Within HSE06, substitutional indium on the cadmium site (4-fold site) in rhombohedral NaCd4As3 [R-3m, rhombohedral] (1-in-16 replacement) is found to have a mean density of states in a window of roughly ±0.4 eV centred on EF of 0.095 states/eV per atom.